PBE0-1/3 predicts that CsKFeGeTe4 (space group I222) has a volume of 35.8 A^3/atom.
OFR2 predicts that CuAl3 (space group P21/m) has a volume of 14.5 A^3/atom.
DFT-r2SCAN gives intermetallic BaIn4Bi2 (space group C2/m) a volume of 32.0 A^3/atom.
r²SCAN+rVV10 gives intermetallic W2Cr3Mo (space group Amm2) a volume of 13.6 A^3/atom.